First-principles data

r2SCAN+SOC run on bismuth gallium aluminum sulfide (BiGa2AlS6) (C2/c) finished: VB spin splitting = 0.00 meV, k-linear spin-splitting coefficient of the valence band = 0.00 eV Å, spin-orbit-induced spin splitting in the conduction band = 0.00 meV, spin-splitting coefficient α for conduction electrons = 0.00 eV Å
r2SCAN run on V-Cr-Al compound V6CrAl (Pm-3) finished: mean atoms-in-molecules (AIM) basin volume for V = 12.8 Å3, mean atoms-in-molecules (AIM) basin volume for Cr = 15.4 Å3, mean atoms-in-molecules (AIM) basin volume for Al = 14.8 Å3
r2SCAN run on lanthanum silver sulfide (La5AgS8) (I-4) finished: m_n* parallel to the (001) plane = 0.77 m_e, electron effective mass along the c axis = 1.6 m_e
r2SCAN run on Cu-Au-Zn compound Cu3Au4Zn2 (C2/m) finished: elastic stiffness constant C46 = -0.5 GPa